{"formula": "AsSb₃Se₄Te₂", "sg": "R3m", "xc": "LDA", "calculated band gap [eV]": 0.26}
{"formula": "PtZrGe", "sg": "F4̄3m", "case": "at 6 GPa", "xc": "HSE06", "calculated band gap [eV]": 1.68}
{"formula": "KRb₃I₄", "sg": "Cmmm", "case": "under biaxial strain of -1% in the (001) plane", "xc": "r2SCANh", "calculated band gap [eV]": 5.01}
{"formula": "In₂Mg₂O₅", "sg": "R3m", "case": "+3% strain along [0001], no Poisson relaxation", "xc": "r2SCAN+D3(BJ)", "calculated band gap [eV]": 1.97}